Calculated properties

With DFT-r2SCAN, we obtain for D022 VAl3 in I4/mmm a current spin polarization P (majority minus minority) of 0.0 %, a minimum plasma energy ħω_p over all directions of 1.09 eV, a max. eigenvalue of the ωp tensor of 1.29 eV, a ρ0λ of 89.4 10⁻¹⁶ Ω m², a ρ × λ (best axis) of 66.8 10⁻¹⁶ Ω m² and a resistivity–mean free path product along the least favorable axis of 107.6 10⁻¹⁶ Ω m².